DFT results

PBEsol predicts that a neutral silicon-on-manganese antisite defect (Si_Mn) in tetragonal LaYMn4Si4 (P4/mmm) (supercell size: 30 atoms) has a N(E) within ~0.4 eV of E_F of 0.642 states/eV per atom, a spin polarization around the Fermi energy of -14.00 %, a total magnetic moment per cell of 18.91 μ_B and a highest spin moment of any atom of 2.014 μ_B.

r2SCAN gives tetragonal MgCrIn5 (P4/mmm) a N(E) within ~0.4 eV of E_F of 0.409 states/eV per atom and a highest spin moment of any atom of 3.694 μ_B.

PBEsol predicts that the (10-10) surface of YAlSi (P-62m) (6.0 Å film) has a specific surface energy of 1.3 J/m².

r2SCAN+D3(BJ)-ATM+SOC gives the hexagonal YAuSi (11-20) surface (P6_3mc) (slab thickness = 6.4 Å) (remark: doubtful) a specific surface energy of 1.7 J/m².

PET-OMat-S (machine-learned potential) gives tetragonal Ba4Sr3CaBi4 (I-42m) a cell volume per atom of 43 Å³/atom.

r2SCAN predicts that the monoclinic Ti2Te3 (010) surface (C2/m) (slab thickness = 7.5 Å) has a calculated minimum direct band gap of 0.180 eV.

r2SCAN gives indium replacing zinc (In_Zn) (site 4 of 5) in monoclinic Mg3Zn5S5Se3 (Pm) (on 1 of 10 sublattice sites) a substitutional energy of 1.8 eV.

GAM gives the (10-10) surface of Pd2Ag7 (P-31m) (12.8 Å film) (remark: doubtful) a N(E) within ~0.2 eV of E_F of 0.368 states/eV per atom.

LAK gives HfZr3N4 (C2/m) a N(E) within ~0.4 eV of E_F of 0.309 states/eV per atom.

PBEsol predicts that monoclinic Cu4Co2SiGeO10 (Cm) has a N(E) within ~0.4 eV of E_F of 0.567 states/eV per atom, a spin polarization around the Fermi energy of -35.33 % and a highest spin moment of any atom of 2.480 μ_B.

PBEsol predicts that tetragonal ScFe4As2 (P4_2/mnm) has a formation enthalpy of -0.5 eV atom⁻¹.

r2SCAN predicts that the (100) surface of NaAcPb2S4 (I4/mmm) (14.8 Å film) has a specific surface energy of 0.4 J/m².

r2SCAN gives zinc replacing palladium (Zn_Pd) (site 4 of 4) in tetragonal ZrMn2Pd9 (P4/mmm) (on 1 of 18 sublattice sites) a N(E) within ~0.4 eV of E_F of 0.534 states/eV per atom, a spin polarization around the Fermi energy of 5.52 %, a total magnetic moment per cell of 17.68 μ_B and a highest spin moment of any atom of 4.117 μ_B.

PBEsol gives Sr3Pd3Ga2Sn (Amm2) a calculated band gap of 0.0 eV.

PBEsol predicts that titanium replacing vanadium (Ti_V) in rhombohedral Ta2V3Co (R-3m) (on 1 of 12 sublattice sites) has a substitutional energy of 0.2 eV.

MACE-MPA-0 (machine-learned potential) gives the monoclinic Pd2AuAg2In2 (100) surface (C2/m) (slab thickness = 13.7 Å) a specific surface energy of 0.8 J/m².

rVV10 predicts that the neutral molybdenum vacancy (V_Mo) (next to 3 Se and 3 Te) in trigonal TaMoSe2Te2 (P3m1) (supercell size: 36 atoms) (remark: doubtful) has a total magnetic moment per cell of 0.513 μ_B and a highest spin moment of any atom of 0.098 μ_B.

HSE06 gives germanium replacing indium (Ge_In) in rhombohedral SrAu2In (R-3m) (on 1 of 8 sublattice sites) a N(E) within ~0.4 eV of E_F of 0.393 states/eV per atom.

r2SCAN+SOC predicts that LaHfNbN3 (P21/m) (remark: doubtful: it includes the strain energy of another functional's geometry) has a formation enthalpy of -1.6 eV atom⁻¹.

r2SCAN predicts that tetragonal Cs2ZnCl5 (P4/mmm) has a density of 3.260 g cm⁻³, a mean nearest-neighbour (NN) spacing of 2.689 Å, an a of 7.044 Å, a unit cell dimension c of 5.220 Å and an avg. NN distance (Cl) of 2.419 Å.

r2SCAN predicts that calcium replacing scandium (Ca_Sc) in monoclinic Sr2ScBiO6 (P2_1/c) (on 1 of 4 sublattice sites) has an a of 5.818 Å, a b lattice parameter of 5.881 Å, a unit cell dimension c of 10.11 Å, a doped-site bond distance d_avg, averaged over the 6 nearest neighbours of 2.242 Å and a ΔV/V (per-atom volumes) of 2.268 %.

HISS predicts that trigonal HfSnS3Se (P3m1) has a calculated widest DOS gap near the Fermi level E_F of 1.542 eV and a calculated gap between the highest occupied and lowest unoccupied levels of 1.542 eV.

r2SCAN gives tantalum replacing iron (Ta_Fe) in B2 FeSi (on 1 of 16 sublattice sites) an a of 2.762 Å, a doped-site bond distance d_avg, averaged over the 8 nearest neighbours of 2.480 Å and a ΔV/V (per-atom volumes) of 3.900 %.

r2SCAN predicts that the orthorhombic YNiGa2 (001) surface (Cmcm) (slab thickness = 6.6 Å) has a specific surface energy of 1.6 J/m².